Simulation summary

| crystal | symmetry | case | method | remark | result |
|---|---|---|---|---|---|
| silicon | Fd-3m, No. 227 | ordered alloy formed by replacing 1 out of every 16 Si atoms with Sn, neutral Si₁₅Sn supercell, space group F-43m, (111)[11-2] shear, all other stress components relaxed | RPBE | not checked against measurements; earlier instabilities weren't tested | ideal shear strength (ISS) taken as the first peak in true stress 6.85 GPa; shear strain (engineering) at peak stress 31.5 %; solute-induced relative change in the ideal shear strength (ISS) of the host -12.2 % |
| zinc-blende Al₀.₆₇Sc₀.₃₃N co-doped with 4.17% Be on the cation sublattice and 4.17% O on the anion sublattice | - | zero external stress, random alloy modelled by one Al₃₀Sc₁₆Be₂N₄₆O₂ SQS | HSE06 on r²SCAN+rVV10 geometries | this method missed its lab check | theoretical electronic band gap (counting any defect levels) 4.01 eV |
| wurtzite gallium(III) nitride | - | nearest-neighbor Zn_Ga–Hᵢ pair, charge 0, atom: N with 3 Ga at 1.91 to 1.95 Å and 1 Zn at 1.94 Å, 1.9 Å from the defect | r²SCAN ΔSCF | such values missed their lab check | N 1s binding energy shift with respect to the pristine bulk -0.27 eV; N 1s initial-state CLS vs. defect-free bulk -0.27 eV; core-hole screening component of the nitrogen 1s XPS chemical shift vs. the defect-free crystal 0.00 eV |
| InGaZnO₄ with an amorphous structure | - | Zn atom (bonded to 4 O; 3.92 Å from the defect) at an O vacancy (charge 0; the missing O was bonded to 2 In and 1 Zn; nearest metals In at 1.8 Å, In at 1.8 Å, Zn at 2.9 Å, Zn at 3.4 Å and Ga at 3.6 Å) | HSE06 on r²SCAN geometries | such values missed their lab check; a learned potential made the glass | ⁶⁷Zn quadrupolar coupling constant C_Q 28.1 MHz |
| nickel monosilicide | Pnma, No. 62 | vanadium replacing silicon | DFT-PBEsol | not checked against measurements; it's magnetic in only some functionals | formation energy above that of the most favorable V site, at the Ni-rich extreme where the formation energy of a native defect falls to zero 0.00 eV; formation energy above that of the most favorable V site, at the Si-rich extreme where the formation energy of a native defect falls to zero 3.43 eV; defect formation energy relative to the lowest-energy V site, with chemical potentials halfway between their extremes 1.36 eV |
| tantalum disilicide | P6₂22, No. 180 | vacancy-mediated nickel diffusion, replacing tantalum, with a tantalum-site vacancy as its partner | optB86b-vdW on r²SCAN geometries | the same calculation in r2SCAN missed its lab check; an upper bound | Ea for diffusion at constant cv 4.89 eV |
| bare TiN(100) | - | (2,4-dimethylpentadienyl)(ethylcyclopentadienyl)ruthenium adsorbed on a full inhibitor layer of ethanol (bound by EtOH → C2H5O* + ½ H2; 6.7 per nm²), 1.78 nm² cell | r²SCAN+rVV10 | not checked against measurements | adsorption energy of the intact molecule, negative when bound -0.55 eV |
| amorphous In-Zn-O with In:Zn = 1:3 | - | O atom (of a hydroxyl; neighbours Zn at 1.97 Å (which has 5 O), In at 2.10 Å (6 O); H at 1.011 Å; 1.01 Å from the defect) at interstitial H (charge +1; as a hydroxyl; nearest metals Zn at 2.3 Å, In at 2.5 Å, Zn at 2.7 Å, Zn at 2.7 Å and Zn at 2.8 Å), broadening = 1 eV, energy calibrated to expt. ZnO peak | LAK with a full core hole on r²SCAN geometries | not checked against measurements; a learned potential made the glass; includes a lasting rearrangement of the glass | maximum cross section σ_max of the sole O K-edge absorption peak 1.45 Mb |
| gas-phase reaction ZrF(OH)3 → Zr(OH)3 + F | - | - | a collision-limit estimate on ωB97M-V//PBE0-D3(BJ) | not checked against measurements | log10 of an upper bound on the high-pressure rate constant in s⁻¹ at 200 °C -54.7; log10 of an upper bound on the high-pressure rate constant in s⁻¹ at 300 °C -42.3; log10 of an upper bound on the high-pressure rate constant in s⁻¹ at 400 °C -33.7 |
| AlMe2Cl adsorbed on α-cristobalite SiO2(101) with 4.9 F per nm² | - | coverage 0.61 per nm², intact | r²SCAN+rVV10 | not checked against measurements | adsorption energy relative to ½ [AlMe2Cl]2 0.08 eV |
| polar orthorhombic (Pca21) Hf0.5Zr0.5O2 with La on 6.25% of the cation sites and compensating vacancies on 1.56% of the O sites | - | (111) film at -1% biaxial strain, one quasi-random Hf15Zr15La2O63 cell, single domain, axis 1 the long one and 3 along the polarization as counted from fluorite | r²SCAN+rVV10 | not checked against measurements | elastic modulus C11 380 GPa; elastic modulus C22 368 GPa; elastic modulus C33 369 GPa; elastic modulus C23 127 GPa; elastic modulus C13 122 GPa; elastic modulus C12 153 GPa |
| surface reaction SiH₄* + Cl* → SiH₃* + HCl* on the Ru/Si-terminated (110) surface of CsCl-type RuSi | - | - | harmonic transition-state theory on RPBE//rev-vdW-DF2 | no saddle was found on the path | log10 of the forward reaction rate per site in s⁻¹ at unit coverages and 200 °C 7.2; log10 of the forward reaction rate per site in s⁻¹ at unit coverages and 300 °C 8.5; log10 of the forward reaction rate per site in s⁻¹ at unit coverages and 400 °C 9.3; log10 of the backward rate constant in site⁻¹ s⁻¹ at 300 °C and unit coverages 13.1 |
| α-Al2O3 | R-3c | Cu on Al's site, charge +1, spin 1/2, about C1 symmetry, nucleus: O with 3 Al at 1.88 to 1.98 Å and 1 Cu at 1.99 Å, 1.99 Å from the atom with the most spin | r²SCAN on HSE06 geometries | - | e²qQ/h for ¹⁷O -4.07 MHz; net unpaired spin inside the atomic Voronoi polyhedron 0.166 electrons |
| bare Ir(111) following chlorine adsorption, 7.9 × 10¹⁴ cm⁻² Cl added | - | reaction HCl(g) → Cl(surface) + 1/2 H2(g), simulation cell with a 0.76 nm² cross-section parallel to the surface | rev-vdW-DF2//r²SCAN+rVV10 | r2SCAN+rVV10 missed its lab check | avg. reaction energy, zero to current coverage -0.76 eV |
| freestanding (010)-oriented antipolar Pbca Hf₀.₅Zr₀.₅O₂ thin film with a thickness of 6 cation layers | - | indexing cell: 10.0 × 5.2 × 5.1 Å, cation order: alternating Hf/Zr planes, biaxial strain: +3%, adsorbates: none | r²SCAN on r²SCAN+rVV10 geometries | not checked against measurements; it may have no barrier to the lower form; only metastable | surface energy γ (mean of both faces, relative to the equally strained crystal) 1.52 J m⁻²; energy relative to the unstrained bulk monoclinic (P21/c) phase 531.0 meV per cation; abs. face-to-face vacuum-level offset 0.41 eV |
| gas-phase dissociation SnMe2(OH) → SnMe(OH) + CH3 | - | - | B2GP-PLYP-D3(BJ)//ωB97X-D3(BJ) | not checked against measurements | dissociation energy at 0 K 1.17 eV |